First-principles data

the gas-phase reaction Al(EtCp)I2 → AlHI2 + cyclo[C(CHCH3)CHCHCHCH] was studied in CCSD(T)//PBE0-D3(BJ) (remark: not checked against measurements), where its reaction enthalpy at 298 K equals 184.6 kJ/mol.
the gas-phase silylation reaction GaF3 + SiH2Cl2 → Ga(SiHCl2)F2 + HF was studied in CCSD(T)//ωB97X-D3(BJ) (remark: not checked against measurements), where its reaction enthalpy at 298 K equals 48.1 kJ/mol.
the gas-phase reaction Si2H6 → 2 SiH3 was studied in r2SCAN+rVV10//PBE0-D3(BJ) (remark: not checked against measurements), where its reaction enthalpy at 298 K equals 296.8 kJ/mol.
the gas-phase reaction InMe2(OiPr) + NH3 → InMe2(NH2) + iPrOH was studied in ωB97M-V//PBE0-D3(BJ) (remark: not checked against measurements), where its reaction enthalpy at 298 K equals 25.3 kJ/mol, its Gibbs energy of reaction at 298 K and 1 bar equals 17 kJ/mol, its Gibbs energy of reaction at 500 K and 1 bar equals 9 kJ/mol and its Gibbs energy of reaction at 700 K and 1 bar equals 1 kJ/mol.